SrBe₃O₄(0001) surface [P6̄2c, No. 190] by DFT-r2SCAN => γ_surf 0.96 J/m^2
TbCuSeS(100) surface [P2₁/c, No. 14] by DFT-r2SCAN => γ_surf 0.80 J/m^2